DFT results

monolayer GaS on CoSi2(110); r2SCAN+rVV10; energy per unit area to separate the interface into unrelaxed slabs 0.478 J/m²; out-of-plane spacing between the 2D layer and the electrode 2.658 Å; contact work function 5.060 eV; change in E_vac after adding the 2D layer -0.821 eV
GaSe/GaTe van der Waals heterostructure; r2SCAN+rVV10 with HSE06 band edges; ΔE_c (GaSe relative to GaTe) 0.166 eV
BaAgP(0001) [P63/mmc]/Ga2O3(0001) [R-3c] interface; r2SCAN+rVV10 with HSE06 band edges; ΔE_v (BaAgP relative to Ga2O3) 4.32 eV; ΔE_c (BaAgP relative to Ga2O3) 0.42 eV
Bi2O3(11-1) [P21/c]/MgBr2(0001) [P-3m1] interface; r2SCAN+rVV10 with HSE06 band edges; ΔE_v (Bi2O3 relative to MgBr2) 2.25 eV
Si0.5Ge0.5/Ge(001) heterojunction with Na incorporated interstitially at the interface, 1.55×10¹⁴ atoms/cm²; hybrid DFT (HSE06) (remark: the alloy is an ordered stand-in); energy of segregation from the germanium interior to the interface -0.06 eV; energy of segregation to the interface from within Si0.5Ge0.5 -0.02 eV; site energy inside Si0.5Ge0.5 with respect to that inside Ge -0.03 eV
GaSb(110) [F-43m] contacted by HfB2(10-11) [P6/mmm]; r2SCAN+rVV10 with HSE06 band edges (remark: this method failed a lab check: a barrier's change between two metals on one substrate); n-type Schottky barrier 0.31 eV; p-type Schottky barrier 0.30 eV
MgI2(0001) [P-3m1]/YScO3(110) [Pnma] interface; r2SCAN+rVV10 with HSE06 band edges; ΔE_v (MgI2 relative to YScO3) -0.76 eV; ΔE_c (MgI2 relative to YScO3) -2.93 eV
Ba2ZrO4(001) [I4/mmm]/BaZrO3(100) [Pm-3m] interface; r2SCAN+rVV10 with HSE06 band edges; ΔE_v (Ba2ZrO4 relative to BaZrO3) 0.09 eV; ΔE_c (Ba2ZrO4 relative to BaZrO3) 0.03 eV
Zn(0001) on YOF(0001) (rhombohedral oxyfluoride structure); r2SCAN+rVV10; vertical distance across the interface 2.74 Å
film of ScGa2 on 6H-SiC(000-1); DFT (r2SCAN); energy per unit interface area 1.53 J/m²
NbB on 3C-SiC(001); DFT (r2SCAN); energy per unit interface area 2.55 J/m²
Ta3Al2C(110) [P4132] on a HfO2(10-1) [P21/c] substrate; r2SCAN+rVV10; shortest interatomic distance across the interface 1.86 Å; interface dipole Δ 0.53 eV